{"formula": "BaCdBiF", "sg": "P4/nmm, No. 129", "xc": "r²SCAN", "energy of formation [eV/atom]": -1.94}
{"formula": "HfZrSi2O8", "sg": "Amm2, No. 38", "xc": "PBEsol", "calculated band gap [eV]": 2.79}
{"formula": "AgCuS (silver copper sulfide)", "sg": "P4/nmm, No. 129", "xc": "LAK", "remark": "doubtful", "density of states within about 0.2 eV of the Fermi level [states/eV per atom]": 0.033}
{"formula": "SnGeSi6", "sg": "R3m, No. 160", "case": "external pressure of 1 GPa", "xc": "GFN1-xTB (tight binding)", "lowest optical phonon at the zone centre (negative if imaginary) [cm⁻¹]": 55.09}
{"formula": "Ba2ZrVS6", "sg": "P-3m1, No. 164", "case": "+1.5% (11-20) biaxial strain", "xc": "CHGNet 0.3.0 (machine-learned potential)", "volume [Å³/atom]": 25.4}
{"formula": "CoPt4Ni3Si8", "sg": "Pm, No. 6", "case": "uniaxially strained by +2.4% along [001]", "xc": "PBE", "calculated band gap [eV]": 0.00}
{"formula": "ZnCdIn4Se8", "sg": "C2, No. 5", "case": "uniaxially strained by +0.5% along [001]", "xc": "LDA", "mean electron mass [m_e]": 0.10}
{"formula": "CrSe2", "case": "sheet", "xc": "PBE", "lattice constant a [Å]": 3.455, "mean distance to the nearest neighbour [Å]": 2.489, "height between the outermost atoms [Å]": 2.978, "shortest distance from Se to its first shell of neighbours [Å]": 2.489, "longest distance from Se to its first shell of neighbours [Å]": 2.489}